When AlGaIr2Ca2 (C2/c) is calculated with r²SCAN+D3(BJ)+SOC (remark: doubtful: it includes the strain energy of another functional's geometry), the enthalpy of formation is -0.64 eV atom⁻¹.
We ran HSE06 hybrid DFT on Sn4S5 (I4/m) (remark: doubtful: it includes the strain energy of another functional's geometry) and found that its enthalpy of formation is -0.29 eV atom⁻¹.